Computed values

With r2SCAN+U shifted to the HSE06 gap, we obtain for BaCr2(P2O7)2 [P-1] a refractive index (589 nm, 30° from c) of 1.67, an index of refraction at 589 nm along a principal axis tilted 54° from b of 1.69 and an index of refraction at 589 nm along a principal axis tilted 38° from b of 1.70.
Calculations on La6PdCl11 [C2/m] with r2SCAN+rVV10 shifted to the HSE06 gap yield a refractive index (589 nm, 15° from c) of 1.41, a refractive index n along [010] at λ = 589 nm of 1.59 and a 589 nm refractive index along an indicatrix axis inclined at 20° to a of 1.97.